DFT results

Formula  Symmetry  System  Theory  Remark  Result  lab value
C9H5N  P-1, No. 2  pressure: 3 GPa  r²SCAN+D4  doubtful  direction-averaged hole mass m_h (harmonic mean) 2.543 m_e  -
RhSeBr  P3m1, No. 156  -  r²SCAN+rVV10  -  formation energy per atom -0.7 eV/atom  -
K3BiAs6Se12  P-3, No. 147  ε = +2% along [1-100], all other strain components zero  hybrid DFT (HSE06)  -  theoretical smallest direct gap 2.112 eV  -
Al8N2P4SbAs  Amm2, No. 38  ε = -2.25% along [001], all other strain components zero  hybrid DFT (HSE06)  -  theoretical energy gap 0.0 eV  -
Ca3In  Cmcm, No. 63  -  MACE-MPA-0 (machine-learned potential)  -  Hill-averaged shear modulus G_H 11.93 GPa; VRH-averaged elastic modulus E 30.76 GPa; Poisson's ratio (Hill) 0.289; v_L (polycrystal) 3.843 km/s; polycrystalline transverse sound velocity 2.092 km/s; Debye temperature Θ_D from the average sound velocity 210.8 K  -
ZrCr2Se8  P-3m1, No. 164  at the lattice parameters of ZrMo2Se8  DFT (LDA)  -  density of states within about 0.4 eV of the Fermi energy 0.733 states/eV per atom  -
FrK2AgAu2P2  C2/m, No. 12  -  PET-MAD-S 1.6+D3(BJ) (machine-learned potential)  without LO-TO splitting  highest-frequency Γ mode without LO–TO splitting 315 cm-1  -
half-Heusler ErNiSb  F-43m, No. 216  +2% biaxial (110) strain at constant perpendicular cell length  DFT (PBEsol)  -  density of states within about 0.2 eV of the Fermi energy 2.673 states/eV per atom; Fermi-surface average of v_F 0.537 10⁵ m/s; spin polarization near E_F -92.12 %; max. atomic spin moment m_s 2.643 μ_B; strain energy 10.81 meV atom⁻¹; average in-plane stress (tensile positive) 3.885 GPa  -
In2HgTe2  P2_1/m, No. 11  -  DFT (PBEsol)  -  formation energy per atom -0.2 eV/atom  -
InN  P6_3/mmc, No. 194  -  PBEsol+D3(BJ)  doubtful: it includes the strain energy of another functional's geometry  formation energy per atom 0.2 eV/atom  InN (wurtzite, P63mc): formation enthalpy -17.6 kJ/mol (298 K)
Sn2GeSSe5  P3m1, No. 156  -  CAM-B3LYP  -  theoretical energy gap 3.1 eV  -
C3H12GaN  R3m, No. 160  -  r²SCAN+D3(BJ)  -  theoretical smallest direct gap 6.180 eV  -